Al7Mg5O16(100) slab (space group P2/m, No. 10), terminated by 2 O, with 2 Al beneath; r²SCAN; work function: 7.15 eV
In2Ag4Ca3(20-1) slab (space group C2/m, No. 12), terminated by a half-occupied layer of Ca, with In beneath; r²SCAN; work function: 3.47 eV
ordered Hf0.5Zr1.5Ga(001) slab (space group Fmm2, No. 42), terminated by 2 Zr, with Zr beneath; r²SCAN; work function: 3.32 eV
HfGe2(001) slab (space group Cmcm, No. 63), HfGe2-terminated, with HfGe2 beneath; r²SCAN; work function: 4.26 eV